DFT results

4H-SiC [P6_3mc], vacancy–hydrogen complex (V_C–H_i), 4H polytype, charge 0, spin 1/2, on the quasi-cubic site of C, about Cs symmetry, nucleus: C with 4 Si at 1.88 to 1.91 Å, 4.82 Å from the atom with the most spin | HSE06 | principal ¹³C hyperfine value (smallest in size): 22.1 MHz | principal ¹³C hyperfine value (middle in size): 22.4 MHz | principal ¹³C hyperfine value (largest in size): 32.7 MHz | core-polarization part of the isotropic ¹³C hyperfine coupling: -3.05 MHz
a free-standing (001) film of 6 cation layers cut from θ (C2/m) Al2O3, indexed on a 11.8 × 2.9 × 5.6 Å cell, 2×1 cell, with 2 NH3 taken up on each face per 34 Å² cell | r2SCAN+rVV10 (remark: not checked against measurements; sensitive to the arrangement of H) | magnitude of the difference between its faces' vacuum levels: 0.00 eV | change in ionisation energy from the bare film (from the bulk band edge, mean of both faces): -2.03 eV
clean AlN(10-10), C atom (bonded to 3 H and Al) of intact adsorbed AlMe2Cl, coverage 1.08 per nm² | r2SCAN+rVV10 (remark: at best metastable, as a reacted form is lower) | shortest bond length C-H: 1.09 Å | longest bond length C-H: 1.10 Å | bond length C-Al: 1.94 Å | height above the adsorbate-free surface's top heavy atom: 3.2 Å
Br-covered Co(0001) (4.8 Br atoms per nm² on the terrace), etch step *CoBr + *Br → CoBr2(g) (the Co is an adatom, and takes Br from the terrace), 0.84 nm² cell | transition-state theory on rev-vdW-DF2//r2SCAN+rVV10 (remark: not checked against measurements; the products lie above the transition state) | log10 of the rate constant of crossing the barrier in s⁻¹ (25 °C): 11.6 | log10 of the rate constant of crossing the barrier in s⁻¹ (250 °C): 11.9 | log10 of the rate constant of crossing the barrier in s⁻¹ (600 °C): 12.1
gas-phase reaction VCl3(OEt) → VCl3 + OEt | a collision-limit estimate on ωB97M-V//PBE0-D3(BJ) (remark: not checked against measurements; unsure, as CCSD(T) disagrees) | log10 of an upper bound on the high-pressure rate constant in s⁻¹ (200 °C): -13.2 | log10 of an upper bound on the high-pressure rate constant in s⁻¹ (300 °C): -7.5 | log10 of an upper bound on the high-pressure rate constant in s⁻¹ (400 °C): -3.4
Hf(NEt2)4 adsorbed on W(110), with half a layer of O in threefold hollows (2×1), coverage 0.59 per nm², intact | r2SCAN+rVV10 | net Bader charge on the adsorbate: 0.32 e | work function change on adsorption: -1.02 eV
am-InGaZnO4, O atom (bonded to 1 In, 1 Ga and 2 Zn; 3.62 Å from the defect) at interstitial H (charge -1; as H on metal; nearest metals In at 1.9 Å, In at 1.9 Å, Ga at 2.8 Å, Ga at 2.8 Å and Zn at 3.2 Å) | HSE06 on r2SCAN geometries (remark: such values missed their lab check; a learned potential made the glass; usually not the lowest form at this charge; includes a lasting rearrangement of the glass; the sign means little, as η is near 1) | quadrupole coupling C_Q of ¹⁷O: 1.72 MHz
NH2* on Si-terminated PtSi(011) (axis setting b < a < c), 1.58 nm² cell | rev-vdW-DF2 (remark: the surface itself rearranges) | work function (10.1 per nm²): 2.90 eV | mean Bader charge per adsorbate (10.1 per nm²): -0.72 e
β-Si3N4(0001) with 6.0 NH2 and 6.0 NH per nm², band of the antisymmetric Si-N stretch of NH bonded to two Si (one mode per cell) at the reacting site after the step N-H* + SiMe2(NMe2)2 → N-SiMe2(NMe2)* + HNMe2, 1.5 nm² cell | PBEsol (remark: not checked against measurements; the product may have lower forms; rough, from few k-points) | infrared intensity (per cell, summed over both in-plane directions): 82 km/mol
interstitial O2 in a-InGaZnO with In:Ga:Zn = 3:1:1, charge 0, as a triplet O2 molecule, with O bonded to no metal, and O bonded to In at 2.61 Å | r2SCAN (remark: a learned potential made the glass) | O-O bond length: 1.215 Å | highest harmonic wavenumber of the defect's atoms, with the host held: 1487 cm-1 | mean Bader charge of that O: -0.09 e
AlCl3 adsorbate on the clean (111) surface of gold, coverage 0.86 per nm², intact | rev-vdW-DF2 (remark: the same calculation in r2SCAN+rVV10 missed its lab check; the real surface's reconstruction is left out) | adsorption energy (against half a free Al2Cl6 molecule): -0.40 eV
AuCu3-type Pb3La, r2SCAN structure | HSE06 + Boltzmann transport with a constant relaxation time (remark: the same calculation in r2SCAN missed its lab check on Hall coefficients for a constant mean free path; the mean Hall coefficient's sign depends on the scattering that is assumed) | ordinary weak-field Hall coefficient at 295 K (negative if electron-like): 0.095 ×10⁻¹⁰ m³/C
the aqueous cleavage of the Si-C bond of Si(CH2SiH3)(OH)2-CH2SiH3 (a cluster model of SiC or SiCO) by HF, 3 further explicit waters, etchant at 1 mol/L, an alternative to the lowest path found, direct path with no adduct | PBE0-D3(BJ)/SMD//B3LYP-D4 (remark: this method missed its lab check; rough, as a constrained structure stands in for a saddle) | Gibbs energy barrier at 25 °C (largest rise from the reactants or any minimum reached first): 165.8 kJ/mol
Ir(111), with a quarter layer of O in fcc hollows (2×2), surface Ir atom (bonded to 9 Ir, and to N of the adsorbate; 1.2 Å below the adsorbate-free surface's top heavy atom) beside intact adsorbed NH2, coverage 0.98 per nm² | r2SCAN on r2SCAN+rVV10 geometries | Bader charge of Ir (ground state): 0.14 e | Bader charge of Ir (with the core hole, counting its charge): -0.02 e
gas-phase dissociation BCl3(py)⁺ → BCl3 + pyridine⁺, py: pyridine | ωB97M-V//ωB97X-D3(BJ) (remark: not checked against measurements) | dissociation energy at 0 K: 0.82 eV
reaction cyclo[CH2CH2CH2CH2CH]* → cyclo[CH2CH2CH2CHCH]* + H* on Si-terminated C49-TiSi2(021) (axes a < c < b) | rev-vdW-DF2 (remark: the barrier may be too low, as DFT didn't follow the whole path) | C-H distance in the transition state (breaking bond): 1.85 Å | magnitude of the transition state's imaginary frequency (rigid slab): 433 cm-1 | net Bader charge on the adsorbate in the transition state: -1.37 e | zero-point correction to the forward barrier: -0.18 eV